Relaxed structures from a DFT study of Na on Al's site at the threading screw (c-type) dislocation in AlN (P63mc)

They can include metastable forms and reference structures, such as a clean host or a free molecule. Learned potentials proposed many of the starting structures, and made any amorphous part.

The defect in the dipole's cell (Al335N336Na, charge -1, net moment 1 μB), relaxed in r2SCAN:
672
Lattice="17.0646 -18.8737 2.4891 20.2065 18.8737 -2.4891 0 0 9.9566" pbc="T T T"
N 26.65 11.682 -1.41
N 15.885 14.311 -1.384
N 17.394 11.663 -1.349
N 20.471 11.689 -1.207
N 23.561 11.692 -1.231
N 18.924 14.402 -1.094
Al 14.235 9.898 -1.044
N 22.018 14.401 -1.038
Al 26.673 9.879 -0.867
Al 15.802 7.228 -0.836
Al 17.357 9.883 -0.778
Al 15.811 12.544 -0.849
N 20.456 17.103 -0.77
Al 18.901 7.19 -0.656
Al 25.114 7.191 -0.747
Al 20.457 9.886 -0.658
Al 23.563 9.887 -0.689
Al 25.124 12.576 -0.667
Al 17.344 4.507 -0.565
Al 22.008 7.188 -0.626
Al 18.905 12.58 -0.628
Al 22.013 12.581 -0.568
Al 20.451 4.496 -0.476
Al 23.567 4.49 -0.53
Al 17.336 15.251 -0.502
Al 20.458 15.271 -0.373
Al 22.007 1.804 -0.237
N 34.389 1.805 -0.186
N 4.915 4.506 -0.1
Al 1.809 0.881 0.114
Al 4.904 0.882 0.103
N 31.256 1.842 0.103
N 7.98 4.616 0.096
Al 26.533 -0.964 0.238
Al 14.109 -0.919 0.196
Al 35.972 0.873 0.183
N 9.335 2.079 0.177
Al 32.806 0.848 0.333
Al 7.945 0.929 0.256
N 32.852 4.522 0.251
N 9.597 7.206 0.392
Al 15.764 -3.578 0.492
Al 25.071 -3.606 0.488
Al 6.457 3.597 0.486
N 11.152 9.887 0.521
N 11.068 -4.502 0.607
N 11.159 4.508 0.583
Al 29.606 -1.513 0.654
Al 11.065 1.506 0.674
N 29.725 4.508 0.698
N 12.71 7.208 0.746
Al 12.665 -3.526 0.827
Al 7.98 6.353 0.803
Al 26.598 -6.355 0.857
Al 28.066 -3.794 0.877
Al 31.329 3.534 0.94
Al 9.45 3.778 0.882
N 28.192 7.192 0.889
N 14.264 9.9 0.857
N 12.871 1.967 1.035
N 26.638 9.876 1.033
N 15.846 12.573 1.044
N 7.984 -4.487 1.065
N 31.426 -1.968 1.1
N 26.606 4.507 1.118
N 14.28 4.558 1.088
N 15.818 7.213 1.065
N 25.08 7.193 1.15
N 17.375 9.889 1.121
Al 11.134 -6.286 1.187
Al 29.739 -6.295 1.235
N 9.567 -1.736 1.232
N 28.158 1.813 1.223
Al 11.12 6.312 1.157
N 18.904 7.179 1.244
N 20.458 9.892 1.243
N 23.546 9.896 1.212
N 25.1 12.594 1.235
Al 9.576 -8.991 1.329
N 17.342 4.475 1.335
Al 29.786 6.282 1.297
N 21.995 7.183 1.275
Al 12.676 9.009 1.297
N 18.924 12.604 1.271
N 22.01 12.6 1.331
N 4.91 -4.478 1.357
N 20.438 4.473 1.426
N 23.535 4.477 1.372
Al 14.232 11.707 1.435
N 17.379 15.32 1.392
Al 9.569 -3.618 1.52
N 6.436 -1.776 1.538
N 25.054 1.776 1.548
Al 28.226 8.979 1.475
N 20.469 15.301 1.525
Al 8.021 -6.302 1.56
Al 31.339 -3.718 1.577
N 15.763 1.751 1.573
Al 28.196 3.647 1.572
Al 12.703 3.689 1.553
Al 26.657 6.304 1.641
Al 14.236 6.352 1.563
Al 15.79 9.014 1.604
N 3.358 -1.772 1.685
N 34.375 -1.761 1.687
N 18.87 1.77 1.66
N 21.972 1.771 1.664
Al 25.107 8.983 1.721
Al 26.658 11.649 1.674
Al 17.353 11.683 1.734
Al 15.759 14.389 1.698
Al 17.333 6.3 1.803
Al 18.898 8.986 1.792
Al 22.004 8.987 1.832
Al 23.561 11.681 1.848
Al 6.475 -3.611 1.926
Al 15.769 3.611 1.907
Al 25.102 3.604 1.949
Al 20.444 6.291 1.905
Al 23.552 6.291 1.856
Al 20.454 11.685 1.87
N 17.288 -0.929 1.984
N 20.4 -0.924 1.967
N 23.481 -0.933 1.989
N 1.802 0.922 2.014
N 4.906 0.929 2.008
Al 18.893 14.381 1.983
Al 22.012 14.374 2.039
Al 3.364 -3.603 2.089
N 14.085 -0.975 2.116
N 26.476 -0.952 2.087
Al 29.372 0.844 2.126
N 7.95 0.942 2.122
N 35.952 0.92 2.076
Al 18.879 3.602 2.065
Al 21.991 3.598 2.078
Al 7.886 -0.884 2.233
Al 10.671 -0.709 2.21
Al 26.532 0.87 2.217
Al 14.132 0.95 2.183
N 18.871 -14.378 2.35
N 18.861 -3.612 2.251
N 21.97 -3.618 2.26
Al 32.667 -1.077 2.339
Al 4.898 -0.912 2.35
N 29.353 -0.86 2.262
Al 17.309 0.912 2.328
Al 23.519 0.904 2.335
N 32.747 0.886 2.291
Al 20.465 17.066 2.3
N 20.422 -6.299 2.431
N 15.746 -3.617 2.388
N 25.078 -3.635 2.394
Al 1.802 -0.914 2.398
Al 35.944 -0.924 2.411
Al 20.421 0.909 2.355
N 10.978 1.007 2.438
N 6.475 3.622 2.392
N 15.752 -14.376 2.457
N 17.317 -11.689 2.529
N 20.425 -11.682 2.49
N 18.871 -8.992 2.522
N 21.976 -8.983 2.547
N 17.315 -6.3 2.491
N 23.534 -6.312 2.516
N 23.521 -11.649 2.602
N 15.768 -9 2.641
N 14.208 -11.672 2.713
N 25.095 -9.001 2.719
N 14.208 -6.338 2.696
N 12.636 -3.68 2.732
N 28.177 -3.694 2.731
Al 15.733 -1.766 2.724
Al 18.855 -1.782 2.655
Al 21.949 -1.787 2.664
Al 3.355 1.779 2.692
N 9.554 3.702 2.741
N 8.025 6.329 2.703
N 26.64 -6.334 2.756
Al 25.007 -1.799 2.771
Al 34.389 1.737 2.848
Al 6.437 1.787 2.783
N 31.301 3.66 2.843
Al 17.322 -15.3 2.904
Al 20.424 -15.297 2.87
N 12.646 -8.991 2.898
Al 20.42 -4.481 2.902
Al 18.877 -12.6 3.046
N 11.085 -11.675 3.014
Al 17.322 -4.479 2.964
Al 23.521 -4.492 2.976
Al 28.036 -1.827 2.994
Al 9.493 1.858 3.049
Al 4.908 4.485 2.975
Al 14.217 -15.306 3.086
Al 21.971 -12.587 3.084
Al 20.426 -9.889 3.109
Al 18.878 -7.186 3.069
Al 21.971 -7.18 3.087
N 11.087 -6.303 3.088
N 29.768 -6.298 3.135
N 11.161 6.285 3.058
Al 15.777 -12.6 3.157
Al 17.334 -9.9 3.153
Al 23.513 -9.87 3.216
N 9.539 -8.99 3.228
Al 15.79 -7.205 3.199
Al 14.24 -4.538 3.178
Al 26.612 -4.519 3.241
Al 7.978 4.529 3.228
N 29.741 6.291 3.199
N 12.714 8.983 3.198
Al 14.234 -9.89 3.34
Al 25.068 -7.197 3.257
Al 12.723 -1.957 3.318
Al 32.897 4.522 3.29
N 14.274 11.694 3.335
Al 12.679 -12.583 3.406
N 9.428 -3.724 3.388
N 31.37 -3.691 3.394
Al 31.388 1.925 3.442
N 12.67 3.53 3.45
N 28.196 8.986 3.375
Al 26.634 -9.872 3.459
Al 12.682 -7.203 3.486
N 7.963 -6.33 3.461
N 28.076 3.717 3.452
N 14.251 6.279 3.458
N 26.61 6.329 3.542
Al 9.568 7.203 3.463
N 15.812 8.985 3.503
Al 11.127 -9.897 3.637
Al 28.187 -7.182 3.555
N 25.085 8.994 3.621
Al 11.13 9.908 3.601
N 17.381 11.684 3.63
N 26.642 11.667 3.574
N 15.864 14.407 3.598
Al 11.103 -4.516 3.673
Al 29.764 -4.475 3.699
Al 11.076 4.508 3.681
N 17.348 6.273 3.701
N 18.911 8.976 3.691
N 22.002 8.983 3.733
N 23.558 11.697 3.748
Al 9.571 -7.211 3.847
N 6.437 -3.577 3.836
N 10.964 -1.367 3.804
N 29.627 1.351 3.834
N 15.783 3.566 3.797
Al 29.754 4.49 3.765
N 20.445 6.274 3.804
N 23.535 6.279 3.758
Al 12.666 7.205 3.835
N 20.468 11.689 3.772
N 25.066 3.579 3.859
Al 14.23 9.908 3.932
N 18.936 14.396 3.884
N 22.026 14.401 3.94
N 3.351 -3.574 3.988
N 18.881 3.575 3.963
N 21.977 3.573 3.977
Al 28.22 7.194 3.958
N 7.908 -0.866 4.079
N 14.122 0.868 4.097
N 26.534 0.863 4.074
Al 14.198 4.497 4.142
Al 15.777 7.203 4.14
Al 26.666 9.872 4.115
Al 15.798 12.598 4.098
Al 7.973 -4.596 4.181
Al 9.29 -2.055 4.21
N 4.891 -0.877 4.248
N 17.302 0.878 4.221
N 23.503 0.875 4.235
Al 27.941 2.015 4.235
Al 26.61 4.579 4.232
Al 25.092 7.214 4.234
Al 17.343 9.89 4.195
N 20.503 17.105 4.203
Na 30.53 -1.476 4.276
N 1.812 -0.879 4.295
N 35.994 -0.868 4.301
N 32.904 -0.722 4.287
N 20.415 0.88 4.254
Al 12.458 1.772 4.253
Al 18.886 7.19 4.32
Al 20.45 9.886 4.32
Al 23.555 9.894 4.291
Al 25.124 12.579 4.312
Al 4.909 -4.506 4.435
Al 17.312 4.499 4.41
Al 21.995 7.192 4.353
Al 18.905 12.58 4.351
Al 22.013 12.583 4.41
Al 20.431 4.497 4.502
Al 23.537 4.499 4.45
Al 17.37 15.273 4.463
N 15.798 -1.824 4.619
N 18.879 -1.812 4.554
N 21.98 -1.815 4.564
N 3.386 1.809 4.591
Al 15.704 1.808 4.593
Al 20.472 15.272 4.601
Al 6.439 -1.81 4.676
N 25.09 -1.82 4.673
Al 34.416 -1.794 4.715
N 6.522 1.809 4.684
Al 18.857 1.809 4.73
Al 21.971 1.806 4.745
Al 25.062 1.801 4.668
N 34.46 1.841 4.745
N 17.315 -15.268 4.802
N 20.429 -15.265 4.77
N 20.431 -4.502 4.802
Al 3.358 -1.81 4.769
N 18.877 -12.583 4.946
N 17.325 -4.508 4.863
N 23.549 -4.51 4.878
N 28.208 -1.874 4.855
N 9.701 1.859 4.906
N 4.94 4.497 4.877
N 14.194 -15.279 4.98
N 21.986 -12.572 4.985
N 20.433 -9.887 5.009
N 18.879 -7.198 4.969
N 21.988 -7.192 4.988
Al 20.431 -0.884 5.046
N 15.762 -12.584 5.056
N 17.328 -9.901 5.053
N 23.54 -9.877 5.115
N 15.786 -7.229 5.097
N 14.264 -4.616 5.074
N 26.671 -4.529 5.13
Al 17.341 -0.88 5.056
Al 23.532 -0.884 5.077
Al 1.828 0.882 5.091
Al 4.941 0.88 5.091
Al 36.004 0.884 5.15
N 8.058 4.516 5.118
Al 17.311 -17.101 5.212
N 14.212 -9.882 5.238
N 25.104 -7.206 5.154
N 12.912 -2.076 5.15
Al 14.303 -0.924 5.223
Al 26.7 -0.935 5.174
Al 8.132 0.924 5.186
N 32.913 4.61 5.189
N 12.656 -12.547 5.298
Al 18.885 -3.579 5.33
Al 21.987 -3.583 5.336
N 31.547 2.065 5.277
Al 18.875 -14.4 5.427
N 26.671 -9.883 5.358
N 12.651 -7.209 5.388
Al 32.962 0.938 5.388
N 9.61 7.195 5.36
Al 15.77 -14.407 5.531
N 11.095 -9.892 5.538
N 28.242 -7.189 5.454
Al 20.433 -6.279 5.51
Al 15.79 -3.595 5.454
Al 25.095 -3.588 5.477
Al 6.481 3.581 5.48
N 11.157 9.882 5.499
Al 17.333 -11.702 5.606
Al 20.427 -11.69 5.568
Al 18.883 -8.988 5.599
Al 21.976 -8.977 5.628
Al 17.34 -6.287 5.566
Al 23.536 -6.282 5.598
N 11.091 -4.507 5.572
N 29.838 -4.445 5.611
N 11.179 4.505 5.574
Al 23.514 -11.668 5.69
Al 15.797 -9.005 5.721
N 9.542 -7.204 5.747
Al 11.186 -1.495 5.653
Al 29.815 1.497 5.737
N 29.736 4.498 5.671
N 12.707 7.195 5.732
Al 14.238 -11.68 5.786
Al 25.082 -8.984 5.798
Al 14.269 -6.349 5.789
Al 26.642 -6.29 5.828
Al 28.199 -3.517 5.783
Al 9.582 3.534 5.802
Al 8.021 6.298 5.774
N 14.264 9.887 5.832
Al 12.8 -3.772 5.862
N 28.19 7.205 5.859
Al 12.681 -8.999 5.976
N 9.38 -1.962 6.022
Al 31.445 3.761 5.983
N 14.267 4.49 6.024
N 15.811 7.191 6.036
N 26.648 9.898 6.015
N 15.857 12.538 5.997
Al 11.128 -11.688 6.099
N 7.973 -4.553 6.085
N 28.003 1.946 6.06
N 26.603 4.55 6.136
Al 11.117 6.292 6.147
N 25.079 7.21 6.134
N 17.375 9.873 6.093
Al 11.133 -6.305 6.153
Al 29.754 -6.236 6.208
N 12.682 1.742 6.194
N 18.905 7.176 6.221
N 20.46 9.89 6.221
N 23.549 9.903 6.191
N 25.111 12.606 6.211
Al 9.577 -8.997 6.305
N 4.912 -4.472 6.335
N 17.342 4.478 6.312
Al 29.779 6.297 6.263
N 21.997 7.183 6.254
Al 12.678 8.997 6.275
N 18.928 12.595 6.252
N 22.016 12.602 6.31
N 20.442 4.472 6.403
N 23.537 4.473 6.351
Al 14.241 11.684 6.407
N 17.404 15.304 6.367
Al 9.549 -3.68 6.544
Al 31.374 -3.508 6.503
N 31.563 -1.613 6.471
N 15.811 1.778 6.497
Al 12.681 3.625 6.482
Al 14.231 6.308 6.517
Al 28.231 8.992 6.454
N 20.484 15.3 6.5
Al 8.016 -6.344 6.563
N 34.53 -1.762 6.61
N 6.49 -1.747 6.572
N 25.096 1.747 6.569
N 18.888 1.772 6.631
N 21.99 1.768 6.647
Al 28.179 3.669 6.599
Al 26.656 6.336 6.638
Al 15.788 8.996 6.576
N 3.386 -1.768 6.67
Al 25.112 9.001 6.703
Al 17.364 11.657 6.709
Al 26.681 11.683 6.651
Al 15.856 14.283 6.692
Al 17.335 6.299 6.78
Al 23.556 6.292 6.835
Al 18.902 8.98 6.769
Al 22.008 8.988 6.811
Al 20.462 11.681 6.85
Al 23.571 11.689 6.826
Al 6.483 -3.606 6.906
N 20.434 -0.924 6.946
Al 15.776 3.615 6.884
Al 25.109 3.597 6.927
Al 20.447 6.29 6.883
N 17.337 -0.928 6.962
N 23.545 -0.932 6.971
N 1.835 0.924 6.992
N 4.953 0.93 6.987
Al 18.886 3.603 7.04
Al 18.917 14.372 6.962
Al 22.027 14.376 7.018
N 17.339 -17.06 7.111
Al 3.373 -3.601 7.071
N 26.738 -0.981 7.098
N 14.298 -0.937 7.088
N 36.006 0.933 7.058
N 8.158 0.977 7.106
Al 21.997 3.597 7.059
N 18.879 -3.612 7.231
N 21.989 -3.618 7.236
Al 8.121 -0.945 7.177
Al 11.57 0.728 7.176
Al 14.358 0.891 7.195
Al 26.715 0.92 7.179
N 18.886 -14.377 7.327
Al 4.943 -0.91 7.332
Al 33.079 -0.868 7.34
Al 30.373 -0.598 7.337
Al 17.348 0.914 7.302
Al 20.441 0.909 7.334
Al 23.552 0.904 7.321
N 32.96 0.976 7.251
Al 20.488 17.059 7.289
N 15.776 -14.362 7.431
N 20.431 -6.301 7.409
N 15.771 -3.619 7.359
N 25.105 -3.63 7.373
N 11.276 -0.99 7.41
Al 1.837 -0.911 7.378
Al 36.033 -0.912 7.397
N 6.497 3.617 7.376
N 17.328 -11.684 7.506
N 20.437 -11.685 7.469
N 18.879 -8.992 7.5
N 21.987 -8.991 7.527
N 17.325 -6.302 7.467
N 23.544 -6.308 7.497
N 23.546 -11.679 7.585
N 15.777 -8.991 7.621
Al 18.886 -1.782 7.637
Al 21.988 -1.786 7.639
N 29.898 1.094 7.562
N 14.228 -11.644 7.686
N 25.102 -9.007 7.694
N 14.224 -6.324 7.69
N 26.655 -6.345 7.718
N 12.695 -3.694 7.72
N 28.226 -3.69 7.693
Al 15.808 -1.783 7.745
Al 25.109 -1.781 7.709
Al 3.386 1.781 7.666
Al 6.51 1.769 7.718
N 9.61 3.683 7.708
N 8.037 6.337 7.666
Al 20.44 -15.297 7.847
N 31.351 3.718 7.85
Al 17.337 -15.295 7.88
N 12.65 -8.982 7.876
Al 17.338 -4.484 7.938
Al 20.434 -4.481 7.88
Al 34.479 1.801 7.87
Al 14.244 -15.276 8.05
Al 18.886 -12.598 8.024
N 11.093 -11.665 8.001
Al 18.886 -7.187 8.047
Al 23.537 -4.483 7.957
Al 12.754 -1.847 8.019
Al 4.921 4.478 7.957
N 11.164 6.303 8.049
Al 15.789 -12.587 8.131
Al 21.983 -12.596 8.065
Al 17.34 -9.896 8.132
Al 20.432 -9.891 8.087
Al 21.98 -7.183 8.065
N 11.092 -6.277 8.054
N 29.787 -6.304 8.108
Al 23.527 -9.888 8.191
N 9.542 -8.971 8.207
Al 15.801 -7.199 8.185
Al 25.079 -7.202 8.226
Al 14.27 -4.521 8.205
Al 26.631 -4.533 8.174
Al 31.422 1.886 8.188
Al 8.006 4.54 8.156
N 29.742 6.291 8.163
N 12.716 8.987 8.175
Al 14.243 -9.872 8.32
Al 28.148 -1.957 8.254
Al 9.52 1.963 8.3
Al 32.933 4.535 8.32
N 14.276 11.675 8.311
Al 12.713 -12.53 8.39
Al 26.638 -9.884 8.433
N 31.462 -3.726 8.399
N 9.581 -3.521 8.442
N 12.822 3.728 8.352
N 14.292 6.332 8.418
Al 9.568 7.202 8.446
N 28.199 8.982 8.353
Al 12.685 -7.191 8.459
Al 28.195 -7.188 8.527
N 8.003 -6.272 8.458
N 28.211 3.554 8.494
N 26.646 6.284 8.532
N 15.826 8.996 8.478
Al 11.128 -9.882 8.618
Al 11.147 4.519 8.639
N 25.099 8.983 8.6
Al 11.124 9.889 8.579
Al 11.176 -4.496 8.67
Al 29.783 -4.504 8.652
N 17.363 6.279 8.683
N 23.549 6.27 8.734
N 18.922 8.971 8.669
N 22.009 8.98 8.711
Al 9.588 -7.191 8.838
N 6.467 -3.562 8.796
N 29.889 -1.383 8.804
N 11.282 1.377 8.777
N 15.816 3.579 8.794
N 25.097 3.563 8.82
Al 29.812 4.506 8.762
N 20.457 6.271 8.783
Al 12.682 7.215 8.802
N 18.904 3.574 8.94
Al 28.232 7.189 8.947
N 3.371 -3.573 8.969
N 14.338 0.871 9.043
N 21.998 3.572 8.957
Al 8.055 -4.487 9.139
N 8.129 -0.864 9.092
N 26.724 0.859 9.092
Al 14.279 4.601 9.14
Al 31.585 -2.055 9.233
N 4.947 -0.876 9.225
N 32.997 -0.862 9.191
N 17.359 0.879 9.202
N 20.445 0.88 9.233
N 23.555 0.874 9.214
Al 28.362 1.782 9.248
Al 12.957 2.062 9.179
Al 26.677 4.494 9.191
Al 9.796 -1.764 9.251
N 1.833 -0.881 9.277
N 36.014 -0.882 9.299
Al 4.939 -4.494 9.411
N 18.85 -1.81 9.536
N 21.953 -1.818 9.535
Al 6.546 -1.802 9.591
N 15.718 -1.808 9.646
N 25.02 -1.842 9.596
N 3.358 1.81 9.566
N 6.444 1.825 9.614
Al 15.811 1.813 9.633
Al 25.156 1.795 9.604
N 20.444 -15.263 9.746
Al 3.393 -1.809 9.741
Al 34.459 -1.821 9.744
Al 18.896 1.81 9.716
N 17.333 -15.259 9.781
N 17.299 -4.499 9.841
N 20.416 -4.502 9.78
N 18.881 -12.577 9.924
N 18.868 -7.192 9.948
N 23.524 -4.518 9.856
N 12.536 -1.855 9.877
N 14.228 -15.24 9.956
N 15.771 -12.566 10.033
N 21.99 -12.579 9.964
N 17.322 -9.887 10.032
N 20.429 -9.887 9.988
N 21.976 -7.195 9.964
Al 17.302 -0.878 10.046
Al 20.412 -0.885 10.023
Al 23.499 -0.891 10.043
N 23.532 -9.887 10.088
N 15.762 -7.197 10.082
N 25.076 -7.241 10.125
N 26.584 -4.641 10.07
N 14.184 -4.514 10.096
N 27.893 -2.129 10.07
Al 17.348 -17.09 10.193
N 14.211 -9.87 10.218
N 12.672 -12.539 10.288
N 26.664 -9.89 10.336
Al 18.868 -3.578 10.308
Al 21.971 -3.583 10.315
Al 18.888 -14.394 10.405
N 12.637 -7.196 10.357
N 28.221 -7.215 10.432
Al 15.794 -14.383 10.511
Al 20.43 -11.689 10.546
N 11.094 -9.885 10.515
Al 17.328 -6.277 10.549
Al 20.424 -6.278 10.487
N 29.775 -4.526 10.547
Al 17.337 -11.689 10.585
Al 18.88 -8.983 10.578
Al 21.972 -8.979 10.603
Al 23.523 -6.29 10.571
Al 23.518 -11.674 10.659
Al 15.789 -8.984 10.701
N 9.545 -7.194 10.734
Al 14.248 -11.667 10.773
Al 25.069 -9.004 10.775
Al 14.228 -6.293 10.761
Al 12.679 -8.985 10.954
Al 11.13 -11.682 11.072
N 17.313 -17.065 12.093
